First-principles data

Hf5ZrN6 (space group P2/m), V(Hf)^0 defect (site 1 of 3), cell size N_atoms = 24 by r²SCAN+rVV10 -> density of states within about 0.4 eV of the Fermi energy 0.239 states/eV per atom
TiTa2NbC4 (space group Cmmm), Ge(C) defect (next to 1 Nb, 4 Ta and 1 Ti), 25% Ge substitution by PBEsol -> density of states within about 0.4 eV of the Fermi energy 0.399 states/eV per atom
LiTi3S6 (space group P-3m1), Zr(Ti) defect (site 1 of 2), 1/12 substitution by PBE+D3(BJ) -> density of states within about 0.4 eV of the Fermi energy 0.349 states/eV per atom
MoPt2Si3 (space group Pmc2_1), As(Si) defect (next to 1 Mo, 5 Pt and 2 Si), 1/12 substitution by PBEsol -> density of states within about 0.4 eV of the Fermi energy 0.235 states/eV per atom
SnGe6Si3 (space group R3m), neutral Ge vacancy (site 4 of 6), 30-atom cell by r²SCAN -> density of states within about 0.4 eV of the Fermi energy 0.187 states/eV per atom
NbMoS4 (space group P-6m2) by optB88-vdW -> density of states within about 0.4 eV of the Fermi energy 0.366 states/eV per atom
Hf4Zr3IrSi8 (space group Pm) by optB88-vdW -> density of states within about 0.4 eV of the Fermi energy 0.405 states/eV per atom
1T-TaS2 (space group P-3m1) by r²SCAN+D3(BJ) -> density of states within about 0.4 eV of the Fermi energy 0.447 states/eV per atom
RuNi (space group R-3m), Al substituting for Ni, 1 in 16 by LDA -> density of states within about 0.4 eV of the Fermi energy 1.450 states/eV per atom
Heusler LiAg2Sn, In(Sn) defect, 1/8 substitution by r²SCAN -> density of states within about 0.4 eV of the Fermi energy 0.234 states/eV per atom
Mg3Cu2As2Te (space group P4/mmm) by PBE -> density of states within about 0.4 eV of the Fermi energy 0.315 states/eV per atom
TiMo3CN3 (space group P3m1) by r²SCAN -> density of states within about 0.4 eV of the Fermi energy 0.436 states/eV per atom
Co2C (space group Pnnm), P(C) defect, 25% P substitution by LDA -> density of states within about 0.4 eV of the Fermi energy 0.902 states/eV per atom
Ta3TiSi8 (space group C222), V(Ta)^0 defect (10-fold site), cell size N_atoms = 24 by r²SCAN -> density of states within about 0.4 eV of the Fermi energy 0.258 states/eV per atom
ZrCo6Ge6 (space group P-31m), Bi substituting for Ge (site 3 of 3), 1 in 18 by r²SCAN -> density of states within about 0.4 eV of the Fermi energy 0.589 states/eV per atom
TiNbAl6 (space group Cmmm) by PBEsol -> density of states within about 0.4 eV of the Fermi energy 0.327 states/eV per atom
Be3FeCoZn3 (space group P-4m2) by vdW-DF-cx -> density of states within about 0.4 eV of the Fermi energy 0.504 states/eV per atom, spin polarization ratio near the Fermi energy -11.28 %, maximum site-projected spin moment 1.682 Bohr magnetons
cobalt pentlandite (Co9S8) by r²SCAN -> density of states within about 0.4 eV of the Fermi energy 0.410 states/eV per atom
HfTi4N5 (space group Immm) by PBEsol -> density of states within about 0.4 eV of the Fermi energy 0.401 states/eV per atom
WMoSi4 (space group C2/m) by PBEsol -> density of states within about 0.4 eV of the Fermi energy 0.123 states/eV per atom, modulus of rigidity (Hill average) 195.2 GPa, aggregate Young's modulus Y (VRH) 454.8 GPa
ordered Ta0.5Nb0.5MoP2 (space group Amm2) by vdW-DF-cx -> density of states within about 0.4 eV of the Fermi energy 0.431 states/eV per atom
TaSi4C5 (space group P3m1), Ti(Ta) defect, 1/4 substitution by PBE -> density of states within about 0.4 eV of the Fermi energy 0.184 states/eV per atom, spin polarization ratio near the Fermi energy 4.41 %, net μ_spin per cell 0.881 Bohr magnetons, maximum site-projected spin moment 0.282 Bohr magnetons
Fe2CoNi (space group Pmmm), Pt(Co) defect, 25% Pt substitution by LDA -> density of states within about 0.4 eV of the Fermi energy 1.079 states/eV per atom, spin polarization ratio near the Fermi energy -38.40 %, net μ_spin per cell 28.15 Bohr magnetons, maximum site-projected spin moment 2.626 Bohr magnetons
BiPd (space group P63/mmc), Sb substituting for Bi, 12.5% Sb by r²SCAN -> density of states within about 0.4 eV of the Fermi energy 0.456 states/eV per atom